DFT results

At the r2SCAN+rVV10 level, LaMnSb2 [P4/nmm, no. 129] shows a normalized volume derivative of the magnetic moment, (V/M)(dM/dV) of 0.24 and an inverse volume compressibility of 65.7 GPa.
At the r2SCAN level, NaHS3 [P21, no. 4] shows a cell volume per atom of 19.7 Å^3/atom.
At the r2SCAN level, ScZr2Au3 [Cmmm, no. 65] shows a density of states at the Fermi level of 0.63 per eV per atom.
According to r2SCAN+U+rVV10, RbVI3 [P63cm, no. 185] has an avg. Bader vol. (Rb) of 31.4 Å^3, an avg. Bader vol. (V) of 13.1 Å^3 and an avg. Bader vol. (I) of 47.7 Å^3.
According to r2SCAN, kurgantaite SrCaB5O9Cl·H2O has an elastic stiffness C24 of 11.0 GPa, an elastic stiffness C25 of -6.9 GPa, an elastic stiffness C26 of -12.9 GPa, an elastic stiffness C34 of 6.0 GPa, an elastic stiffness C35 of -12.1 GPa and an elastic stiffness C36 of 1.9 GPa.
At the r2SCAN level, Zr4Co4Si7 [I4/mmm, no. 139] shows a bulk modulus of 188 GPa.
At the r2SCAN level, Zr4CoRh3 [Pm, no. 6] (remark: metallic, and in good metals electrons carry most of the heat) shows a Pugh ratio (K/G) of 3.24, a longitudinal elastic wave velocity (vl) of 5.03 km/s, a transverse acoustic velocity of 2.35 km/s, a Debye sound velocity vD of 2.65 km/s, a Debye temperature of 303 K and a minimum lattice thermal conductivity of 0.80 W/mK.
According to r2SCAN+rVV10, C2H5N3NaO4PS [P-1, no. 2] has an avg. Bader vol. (Na) of 9.7 Å^3, an avg. Bader vol. (C) of 4.0 Å^3, an avg. Bader vol. (P) of 4.8 Å^3, an avg. Bader vol. (O) of 18.3 Å^3, an avg. Bader vol. (N) of 14.6 Å^3 and an avg. Bader vol. (H) of 2.1 Å^3.
According to r2SCAN, Mn6Fe7 [R-3m] has a density of states at the Fermi level of 0.52 per eV per atom.
According to r2SCAN, MoCrNi6 [Fmmm] has a molybdenum 4d occupation number per atom of 5.4, a normalized first moment of the occupied Mo 4d projected density of states about EF of -3.33 eV, a chromium 3d occupation number per atom of 5.1, a normalized first moment of the occupied Cr 3d projected density of states about EF of -2.33 eV, a nickel 3d occupation number per atom of 8.8 and a normalized first moment of the occupied Ni 3d projected density of states about EF of -2.12 eV.
According to r2SCAN, La4Co2Pd [I-42d, no. 122] has a Re εr at 633 nm wavelength of -4.0 and an imaginary permittivity ε″ at 633 nm of 28.
According to r2SCAN, BeAlB [F-43m, no. 216] has an avg. Bader vol. (Be) of 2.2 Å^3, an avg. Bader vol. (Al) of 4.5 Å^3 and an avg. Bader vol. (B) of 23.6 Å^3.